Computed values

- Al11Ga3 [Immm]: r2SCAN meta-GGA states at the Fermi level per eV per atom of its element (Ga 4s) 0.094, states at the Fermi level per eV per atom of its element (Ga 4p) 0.28, states at the Fermi level per eV per atom of its element (Al 3p) 0.23
- Y6CoIr [Pmc21]: r2SCAN meta-GGA states at the Fermi level per eV per atom of its element (Y 4d) 0.97, states at the Fermi level per eV per atom of its element (Co 3d) 0.57, states at the Fermi level per eV per atom of its element (Ir 5d) 0.22